In$_2$NP [P3m1] / rev-vdW-DF2 / formation energy: 0.07 eV per atom
MgHgSe2 [R-3m] / DFT-PBEsol / formation energy: -0.60 eV per atom
B2NP [P-6m2] / rVV10 / formation energy: 0.09 eV per atom
RuTaO$_4$ [Cmmm] / DFT-PBEsol / formation energy: -1.98 eV per atom
VMnBa$_2$O$_6$ [Pmm2] / DFT-r2SCAN (remark: doubtful: it includes the strain energy of another functional's geometry) / formation energy: -2.76 eV per atom
FePd [Pm$\bar{3}$m] / MACE-MPA-0 (machine-learned potential) (remark: not the ground state) / formation energy: 0.06 eV per atom
NiSr$_2$TeO$_6$ [I4/m] / DFT-r2SCAN (remark: not the ground state; doubtful: it includes the strain energy of another functional's geometry) / formation energy: -2.13 eV per atom
Cd$_5$CuO$_6$ [P31m] / PBEsol+D3(BJ) (remark: doubtful: it includes the strain energy of another functional's geometry) / formation energy: -0.84 eV per atom
PdPtNa$_4$F$_{12}$ [R$\bar{3}$m] / PET-MAD-S 1.6 (machine-learned potential) / formation energy: -2.20 eV per atom
Lu3Mn6Sb2 [Im-3m] / DFT-PBE / formation energy: -0.12 eV per atom
Ge$_7$S$_2$Se$_5$ [Immm] / AM05 (remark: doubtful: it includes the strain energy of another functional's geometry) / formation energy: -0.19 eV per atom
Tl2ClI [R-3m] / MACE-MPA-0 (machine-learned potential) / formation energy: -0.96 eV per atom
Mn$_2$SO$_4$ [P2/c] / DFT-PBE / formation energy: -0.84 eV per atom
ordered Ga$_{1.5}$Al$_{0.5}$O$_3$ [R3] / DFT-PBE (remark: doubtful: it includes the strain energy of another functional's geometry) / formation energy: -2.07 eV per atom
CdAu$_2$Pd$_4$Li [Pmmm] / rSCAN (remark: doubtful: it includes the strain energy of another functional's geometry) / formation energy: -0.24 eV per atom
scandium orthoaluminate (ScAlO$_3$) [R32] / revPBE (remark: doubtful: it includes the strain energy of another functional's geometry) / formation energy: -3.08 eV per atom